Simulation summary

| Crystal | Space group | System | Theory | Remark | Calculated energy gap [eV] |
|---|---|---|---|---|---|
| Ca2LaInSi | I4mm | -1.5% (001) biaxial strain, out-of-plane dimension fixed | hybrid DFT (HSE06) | - | 0.00 |
| BaPbAg2Te2F2 | P4mm | - | evGW0@r2SCAN | - | 1.69 |
| Y3Hg4Al2 | C2/m | - | HISS | - | 0.00 |
| Cd5Hg2Te7 | R3m | +3% (0001) biaxial strain, out-of-plane dimension fixed | DFT (PBEsol) | doubtful: the gap is so narrow that the bands may be crossed or inverted | 0.03 |